We ran r²SCAN on the point defect Zn(i) in Ni4LaSi (space group Cmmm) (remark: with one Ni atom pushed out of its site) and found that its insertion voltage for a single Zn atom is -0.91 V and its ΔV on adding one Zn atom is 10.8 Å3.
When interstitial Zn in In2Al4O9 (space group P-3c1) is calculated with r²SCAN, the insertion voltage for a single Zn atom is -2.63 V, the ΔV on adding one Zn atom is 32.6 Å3 and the change in total cell magnetisation on addition of one zinc atom is 0.00 μ_B.
We ran r²SCAN+rVV10 on the point defect Zn(i) in SnPb3Te4 (space group P4/mmm) and found that its insertion voltage for a single Zn atom is -0.53 V, its ΔV on adding one Zn atom is 31.6 Å3 and its change in total cell magnetisation on addition of one zinc atom is 0.00 μ_B.
We ran r²SCAN on interstitial Zn in YZr2N3 (space group I4/mmm) (remark: with one N atom pushed out of its site) and found that its insertion voltage for a single Zn atom is -3.33 V and its ΔV on adding one Zn atom is 24.5 Å3.
We ran r²SCAN on interstitial Zn in Ta6S (space group P-1) (remark: with one S atom pushed out of its site) and found that its insertion voltage for a single Zn atom is -0.84 V and its ΔV on adding one Zn atom is 15.6 Å3.